Calculated properties

Ta<sub>2</sub>C (space group No. 164), point defect Be<sub>i</sub> by optB86b-vdW on r²SCAN geometries (remark: not checked against measurements) => solution energy (against bulk Be) 1.70 eV
Si(100)-(2×1) with a monolayer of hydrogen (one H on every dimerized Si), reaction Si-H* + ZrI4 → Si-ZrI3* + HI (ligand exchange on a hydrogen-ended surface), 1.18 nm² supercell by transition-state theory on HSE06-D3(BJ)//r²SCAN+rVV10 with a ωB97M-V cluster correction (remark: not checked against measurements) => log10 of the rate of crossing the barrier in s⁻¹ (from the gas at 1 Torr, per free site, 100 °C) -16.1, log10 of the rate of crossing the barrier in s⁻¹ (from the gas at 1 Torr, per free site, 200 °C) -12.8, log10 of the rate of crossing the barrier in s⁻¹ (from the gas at 1 Torr, per free site, 300 °C) -10.5, log10 of the rate of crossing the barrier in s⁻¹ (from the gas at 1 Torr, per free site, 400 °C) -9.0, log10 of the rate constant of crossing the barrier in s⁻¹ (from the adsorbed state, 100 °C) -12.1, log10 of the rate constant of crossing the barrier in s⁻¹ (from the adsorbed state, 200 °C) -6.9
Hf-substituted perovskite BaZrO<sub>3</sub> (4 Hf on Zr sites per 8 formula units), one quasi-random atomic arrangement, vanishing stress tensor, symmetry P2/m, pseudo-cubic axes a, b, c from shortest to longest by PBEsol (remark: the same calculation in PBEsol on the r2SCAN+rVV10 structure missed its lab check; its symmetry isn't settled) => optical permittivity along a 4.83, optical permittivity along b 4.83, optical permittivity along c 4.86
W<sub>2</sub>C (space group No. 162), vacancy-mediated migration of Nb, substitutional on the W site, paired with V_W by PBEsol on r²SCAN geometries (remark: the same calculation in r2SCAN missed its lab check) => activation energy of diffusion at a fixed vacancy concentration 3.11 eV
a single Sb adatom on Pt(100) by r²SCAN+rVV10 => distance to the nearest Pt atom (at the easiest hop's saddle) 2.48 Å, height above the clean surface's outermost atom (at the easiest hop's saddle) 2.03 Å, Bader charge (at the easiest hop's saddle) 0.75 e, magnitude of its Hirshfeld spin moment (at the easiest hop's saddle) 0.00 μB
B-Nb2O5 (space group C2/c), Sn on Nb's site by HSE06 => displacement of the Sn atom from the lattice site (charge +1) 0.17 Å
amorphous In-Zn-O with In:Zn = 5:1, O atom (neighbours Zn at 2.06 Å (which has 5 O), In at 2.07 Å (5 O), In at 2.13 Å (5 O), In at 2.52 Å (4 O); 3.06 Å from the defect) at an O vacancy holding one H (charge -1; as H on metal; the missing O was bonded to 4 In; nearest metals In at 1.9 Å, In at 2.0 Å, In at 2.3 Å, In at 2.9 Å and Zn at 3.7 Å) by HSE06 on r²SCAN geometries (remark: such values missed their lab check; a learned potential made the glass; it may ionize in a larger cell; metals trap two of the electrons, and in HSE06 such forms are almost never as stable as charge +1) => quadrupole coupling C_Q of ¹⁷O -3.97 MHz, field-gradient asymmetry η 0.64
amorphous Ga-Zn oxide (Ga:Zn = 2:1), O atom (bonded to 2 Ga and 2 Zn; to 2 Ga and 1 Zn without the defect; 3.01 Å from the defect) at an O vacancy (charge 0; the missing O was bonded to 2 Ga and 1 Zn; nearest metals Ga at 1.6 Å, Zn at 1.8 Å, Ga at 2.3 Å, Ga at 2.5 Å and Zn at 3.4 Å) by HSE06 on r²SCAN geometries (remark: such values missed their lab check; a learned potential made the glass) => quadrupole coupling C_Q of ¹⁷O -2.71 MHz